Compound; Functional; Valence offset (film less substrate) [eV]; Conduction offset (film less substrate) [eV]
CaPdF6 (01-12)/CaPtF6 (01-12) interface; r2SCAN+rVV10 with HSE06 band edges; -1.16; -1.37